First-principles data

| Compound | Space group | Theory | Remark | Result |
|---|---|---|---|---|
| Mg-In-Al compound Mg3In2Al | Cmmm | DFT-r2SCAN | - | cell volume per atom 21 Å³ per atom |
| strontium scandium hafnium arsenide (Sr3ScHf2As6) | C2/m | r²SCAN+rVV10 | - | absorptive part ε2 of the interband dielectric function averaged from 800 to 2500 nm 11 |
| Mn-Co-Ga compound MnCo5Ga2 | I4/mmm | DFT-r2SCAN | - | spontaneous magnetization 1.31 T; spin polarisation at the Fermi level 41 % |
| Sr-Pd-In compound SrPd5In7 | Imm2 | DFT-r2SCAN | - | E_f -0.5 eV/atom |
| thallium bismuth neptunium sulfide (Tl3BiNp2S6) | C2/m | DFT-HSE06 | - | calculated minimum direct energy gap 1.42 eV |
| Mg-Ag-In compound Mg3Ag4In | P4/mmm | DFT-r2SCAN | - | Ag-4d N(EF) per eV per Ag atom 0.028; In-5s N(EF) per eV per In atom 0.061; In-5p N(EF) per eV per In atom 0.49 |
| silver indium fluoride (Ag7InF12) | R-3 | DFT-r2SCAN | - | mean Ag Bader volume 18.0 Å3; mean In Bader volume 11.1 Å3; mean F Bader volume 13.7 Å3 |
| Ba5Ho8Mn4O21 | I4/m | r²SCAN+U shifted to the HSE06 gap | 4f levels left out | threshold energy for direct absorption of 1 per micrometer 4.16 eV; calculated offset of the absorption onset above the band gap 0.82 eV; threshold energy for direct absorption of 10 per micrometer 5.55 eV; α_direct at λ = 589 nm 0.00 per μm; ideal PCE at 0.5 μm absorber thickness (direct transitions only) 0.4 % |
| La-Cu-Sn compound La2CuSn | P2_1/m | DFT-r2SCAN | - | magnetization M 0.2 μB per atom |
| Mg-Ni-Cu compound Mg4Ni3Cu | P4/mmm | DFT-r2SCAN | - | plasma frequency ωp 5.92 eV; rms electron group velocity at EF 6.78 ×10⁵ m/s; product of electrical resistivity ρ and carrier mean free path λ 10.6 ×10⁻¹⁶ Ω m²; minimum plasma frequency 5.52 eV; maximum plasma frequency 6.11 eV; resistivity–mean free path product along the best axis 9.82 ×10⁻¹⁶ Ω m² |
| FeSnF6 | C2/m | DFT-HSE06 | - | magnitude of the largest Fe magnetic moment within atomic spheres 3.47 Bohr magnetons |
| La-Mg-Ag compound LaMg7Ag5 | Imm2 | DFT-r2SCAN | - | cell volume per atom 21 Å³ per atom |